DFT results

Task: estimate the HSE result for MnTl$_{3}$Sb$_{2}$S$_{6}$ [No. 2].
Answer: computed min. direct gap 0.74 eV and computed electronic band gap E$_{g}$ with SOC included 0.52 eV

Task: estimate the r²SCAN result for Ag2Au4Ga [Cmmm].
Answer: Ag 4d electron count per atom (filled states) 9.9, barycentre of the filled part of the Ag 4d band referenced to the Fermi energy -4.52 eV, Au 5d electron count per atom (filled states) 9.7, barycentre of the filled part of the Au 5d band referenced to the Fermi energy -4.75 eV, Ga 4s electron count per atom (filled states) 1.4 and barycentre of the filled part of the Ga 4s band referenced to the Fermi energy -7.04 eV

Task: estimate the r²SCAN result for Mo3Cr5 [Cmmm].
Answer: mean Bader basin volume V$_{Bader}$ of Mo 16.5 Å³ and mean Bader basin volume V$_{Bader}$ of Cr 11.9 Å³

Task: estimate the r²SCAN result for Cu$_{2}$Rh$_{7}$La$_{3}$ [No. 166].
Answer: d$_{NN}$(Rh–Cu) 2.57 angstrom, d$_{NN}$(Rh–Rh) 2.66 angstrom, d$_{NN}$(La–Rh) 3.07 angstrom and d$_{NN}$(La–Cu) 3.09 angstrom